Simulation summary

As2 Os1 Pd1 Se2 (P21, #4) | HSE06 | computed energy band gap: 0.55 eV
Cu1 Ge2 In1 P4 (I-4, #82), temperature: 300 | Boltzmann equation in PET-MAD, on a structure that the potential relaxed and DFT didn't | off-diagonal fraction κ_OD/κ_L at 300 K (phonon Boltzmann transport, MLFF): 1 % | MLIP-BTE ratio of four-phonon to total scattering for heat-conducting modes at T = 300 K: 12 % | Λ_50 at 300 K (phonon BTE, MLIP): 237.2 nm